Computed values

The reaction O-[C6H12BO2]* + Hf(NMe2)4 → O-Hf(NMe2)3* + [C6H12BO2]NMe2 (Hf(NMe2)4 = tetrakis(dimethylamido)hafnium) at a full inhibitor layer of pinacolborane (bound by HBpin + H* → BC6H12O2* + H2; 3.3 per nm²), less one molecule per cell, on amorphous HfO2 with 6.7×10¹⁴ OH/cm² (cell footprint 1.19 nm²) was studied in r2SCAN+rVV10 (remark: not checked against measurements; from a constrained structure, not a true saddle; one patch of a glass that a learned potential made; the true top may be higher), where its transition-state energy referenced to the reactants at infinite separation equals 0.36 eV and its activation barrier relative to the adsorbed state equals 1.28 eV.